{"compound": "gallium nitride", "space_group": "P63/mmc", "method": "DFT-LDA", "calculated energy gap [eV]": 1.48, "experiment": "GaN (P63mc): band gap 3.44 eV (direct)"}